{"formula": "ZrTiSe4", "sg": "P2/m", "case": "-1% uniaxial strain along [010]", "xc": "r²SCAN+D3(BJ)", "distance from Se to its farthest first-shell neighbor [Å]": 2.670, "avg. transverse strain ε_T [%]": 0.196}
{"formula": "CdZn2Te3", "sg": "P3m1", "xc": "PBEsol", "remark": "without LO-TO splitting", "highest phonon wavenumber at q = 0 (without LO–TO splitting) [1/cm]": 186}
{"formula": "Co2Fe9Ni", "sg": "P4/mmm", "xc": "r²SCAN", "bulk modulus K [GPa]": 187}
{"formula": "LuF3", "sg": "Pm-3m", "case": "-1.2% uniaxial strain along [001]", "xc": "PBEsol", "ΔE vs. the undeformed cell [meV atom⁻¹]": 2.528, "uniaxial tensile stress (negative in compression) [GPa]": -2.924}
{"formula": "AlPt2", "sg": "P63/mmc", "xc": "HSE06", "calculated electronic band gap [eV]": 0.00}
{"formula": "dipotassium hexachloroplatinate", "sg": "P4/mnc", "xc": "PBEsol", "remark": "doubtful", "m_e* [m_0]": 0.72}
{"formula": "AlAuSeTe", "sg": "P4mm", "case": "pressure: 8 GPa", "xc": "r²SCAN", "(V − V_0)/V_0 [%]": -8.307}
{"formula": "AgBrCaTe", "sg": "R-3m", "xc": "LDA", "orientationally averaged effective hole mass (harmonic average) [m_0]": 0.486}
{"formula": "N2Se2Sr5", "sg": "C2/m", "xc": "PBEsol", "m_e* [m_0]": 0.23}
{"formula": "bismuth oxyselenide", "sg": "I4/mmm", "xc": "HLE17", "calculated E_g^dir [eV]": 1.711}
{"formula": "Co7Pt2Y3", "sg": "R-3m", "xc": "LDA", "remark": "doubtful: it includes the strain energy of another functional's geometry", "ΔE_f [eV/atom]": -0.34}
{"formula": "Pb2S2Se3Zn3", "sg": "Imm2", "xc": "r²SCAN", "mean atomic volume [Å³ per atom]": 26.7}
{"formula": "AgCa2GaS4", "sg": "Pmn21", "xc": "PBEsol", "ΔE_f [eV/atom]": -1.21}
{"formula": "Cu2IrMo4Rh", "sg": "P4/mmm", "xc": "PBEsol", "remark": "without LO-TO splitting", "highest phonon wavenumber at q = 0 (without LO–TO splitting) [1/cm]": 224}
{"formula": "B2Br3I3", "sg": "Pm", "case": "at 4 GPa", "xc": "MACE-MPA-0+D3(BJ) (machine-learned potential)", "mean atomic volume [Å³ per atom]": 28.8}
{"formula": "Cd5S4Se", "sg": "R3m", "xc": "PET-OMAD-S (machine-learned potential)", "mean atomic volume [Å³ per atom]": 25.4}
{"formula": "AlNSmTi2", "sg": "P4/mmm", "xc": "LDA (VWN)", "DOS near E_F (about ±0.2 eV) [states/eV per atom]": 2.049, "degree of spin polarisation around E_F [%]": 62.55, "max. atomic spin moment m_s [μ_B]": 5.377}
{"formula": "MgCd2Zn3Te6", "sg": "Cm", "case": "-0.75% biaxial strain in the (010) plane", "xc": "PBEsol", "orientationally averaged effective hole mass (harmonic average) [m_0]": 0.214, "ΔE vs. the undeformed cell [meV atom⁻¹]": 0.921, "average in-plane stress (σ_xx + σ_yy)/2 (tensile > 0) [GPa]": -0.580}
{"formula": "SeTe2Zn3", "sg": "Cc", "xc": "Stillinger-Weber (force field)", "lowest q = 0 optical phonon frequency ν_opt (minus sign if imaginary) [1/cm]": 69.71}
{"formula": "Pb5SrTe6", "sg": "C2/m", "case": "+1.5% isotropic strain within the (001) plane", "xc": "MACE-MPA-0 (machine-learned potential)", "mean atomic volume [Å³ per atom]": 36.5}
{"formula": "Be2S7Zn5", "sg": "R3m", "xc": "PBEsol+D4", "calculated electronic band gap [eV]": 2.57}
{"formula": "O5SnW", "sg": "C2", "case": "uniaxial strain ∥ [010]: +3%, transverse dimensions constant", "xc": "LDA", "remark": "doubtful", "m_e* [m_0]": 1.38}
{"formula": "Ti2Ta5", "sg": "I4/mmm", "xc": "PBEsol", "DOS near E_F (about ±0.2 eV) [states/eV per atom]": 1.634}
{"formula": "Ge4S7Sb2", "sg": "R-3m", "xc": "HSE06", "calculated electronic band gap [eV]": 0.57}
{"formula": "BST 50/50", "sg": "Fm-3m", "xc": "PBEsol", "remark": "doubtful", "orientationally averaged effective hole mass (harmonic average) [m_0]": 1.105}
{"formula": "AuCs5O2Te", "sg": "P4/mmm", "case": "uniaxially strained by -1.5% along [001]", "xc": "SCAN+rVV10", "median photon energy of the optical transitions [eV]": 6.006}
{"formula": "MAX-phase GaNTi2", "case": "uniaxially strained by +2.25% along [0001]", "xc": "PBEsol+DMFT", "largest local d moment surviving at long times in the paramagnet [μ_B]": 0.073, "largest instantaneous d-electron local moment [μ_B]": 1.549, "quasiparticle mass enhancement": 1.171}
{"formula": "Hf3O10V2", "sg": "R-3m", "xc": "OFR2", "calculated electronic band gap [eV]": 0.00}
{"formula": "Cu2GaInS4", "sg": "I-42m", "xc": "PBEsol", "remark": "doubtful: the gap is so narrow that the bands may be inverted", "orientationally averaged effective hole mass (harmonic average) [m_0]": 0.192}
{"formula": "GaAs5Se6Te3", "sg": "P3m1", "case": "-3% biaxial strain in the (0001) plane", "xc": "r²SCAN+D3(BJ)", "a-axis lattice constant [Å]": 3.742, "unit-cell edge length c [Å]": 29.12, "ρ_calc [g/cm3]": 6.117, "mean nearest-neighbour distance [Å]": 2.653, "shortest Te nearest-neighbour distance [Å]": 2.910, "distance from Te to its farthest first-shell neighbor [Å]": 2.922}
{"formula": "Cu2HgSe4Si", "sg": "I-42m", "xc": "MACE-MPA-0 (machine-learned potential)", "lowest q = 0 optical phonon frequency ν_opt (minus sign if imaginary) [1/cm]": 36.03}
{"formula": "Cs2I4Mg", "sg": "P21/m", "xc": "PET-MAD-S 1.6+D3(BJ) (machine-learned potential)", "mean atomic volume [Å³ per atom]": 46.9}